formula  space group  method  result
SrCuSF  P4/nmm, #129  an optimally tuned hybrid (PBE-based, with a spin-orbit correction)  computed energy difference ΔEg between the smallest direct and fundamental band gaps using the optimally tuned (OT) hybrid 0.00 eV
Hf₂ZnB₂ (hafnium zinc boride)  P6̄m2, #187  r2SCAN meta-GGA  ΔEf -0.64 eV atom⁻¹
Ag₂MgSiSe₄  Pc, #7  r2SCAN meta-GGA  V/N 25.2 Å³/atom
AlGeO₃  P3̄1m, #162  QSGW with the vertex  quasiparticle band gap from QSGW including vertex corrections 7.08 eV; lowest direct QP bandgap (QSGW incl. vertex correction) 7.08 eV